Task: estimate the r²SCAN+U result for MgO$_8$V$_4$ in Pm.
Answer: conduction-band effective mass at 5° from the normal to the (001) plane 2.2 m_e, electron effective mass along b 8.7 m_e and electron mass 5° off the a-axis 13 m_e

Task: estimate the r2SCAN result for IO$_6$Rb$_2$Y in R-3m.
Answer: electron effective mass in the ab plane 1.4 m_e and electron effective mass along c 0.76 m_e

Q: What does r²SCAN+rVV10 give for Na3Pr2SmSe6 in C2/m?
A: The electron effective mass along b is 0.44 m_e, the m$_e$* along a is 0.45 m_e and the conduction-band effective mass normal to the (001) plane is 0.61 m_e.

Q: What does r2SCAN give for CdFeO$_8$Pa$_2$ in I-4?
A: The electron effective mass in the ab plane is 9.6 m_e and the electron effective mass along c is 16 m_e.